DFT results

- TaWSe₄ (Pmmn): PBE+D3(BJ) (remark: doubtful) density of states within about 0.4 eV of the Fermi level 0.452 states/eV per atom
- tantalum pentoxide (Ta₂O₅) (Cmmm), N replacing O (site 2 of 3), doped with 10% nitrogen: PBE lattice constant a 3.907 Å, lattice constant b 13.15 Å, lattice constant c 3.900 Å, mean distance from the doped site to its 3 nearest neighbours 2.099 Å, change in volume per atom 1.222 %